Calculated properties

Crystal; Symmetry; Case; Method; Remark; Result
GeNi3PtSi3; Pm, monoclinic; -; r²SCAN; -; electronic density of states near the Fermi level (within about 0.2 eV) 0.272 states/eV per atom
Cr4GaAlC2; P-6m2; +1% biaxial strain in the (0001) plane; GGA-PBE; -; "electronic density of states near the Fermi level (within about 0.2 eV) 0.876 states/eV per atom; energy difference ΔE with respect to the unstrained lattice 2.419 meV/atom; average in-plane stress (σ_xx + σ_yy)/2 (tensile > 0) 3.366 GPa"
Cu3Ni3In2Sb2; Pmm2; on the lattice of Pd3Ni3In2Sb2; LAK; -; electronic density of states near the Fermi level (within about 0.2 eV) 0.364 states/eV per atom
aluminium antimonide (AlSb); Cmcm, orthorhombic; uniaxial strain ε = +1.5% along [010]; revPBE; -; "electronic density of states near the Fermi level (within about 0.2 eV) 0.426 states/eV per atom; energy difference ΔE with respect to the unstrained lattice -0.089 meV/atom; uniaxial stress (+ tensile, − compressive) 0.070 GPa"
Ag3Pt; Pm-3m, cubic; (001)-plane biaxial strain: +2.25%; GGA-PBE; -; "electronic density of states near the Fermi level (within about 0.2 eV) 0.314 states/eV per atom; avg. Fermi velocity v_F 8.944 10⁵ m/s; energy difference ΔE with respect to the unstrained lattice 4.910 meV/atom; average in-plane stress (σ_xx + σ_yy)/2 (tensile > 0) 1.758 GPa"
MnCrGa2; Fm-3m; +2.25% shear strain between [110] and [001]; GGA-PBEsol; -; "electronic density of states near the Fermi level (within about 0.2 eV) 0.641 states/eV per atom; avg. Fermi velocity v_F 3.444 10⁵ m/s; degree of spin polarisation around E_F -54.60 %; largest on-site spin moment 2.067 μB"
AgCu5Al2; Amm2; -; RPBE; doubtful: the k-mesh, or the interpolation on it, may be too coarse; electronic density of states near the Fermi level (within about 0.2 eV) 0.309 states/eV per atom
GeNiPdSi; Pmn2_1, orthorhombic; (100)-plane biaxial strain: +1%; revPBE; -; "electronic density of states near the Fermi level (within about 0.2 eV) 0.331 states/eV per atom; energy difference ΔE with respect to the unstrained lattice 0.812 meV/atom; average in-plane stress (σ_xx + σ_yy)/2 (tensile > 0) 0.847 GPa"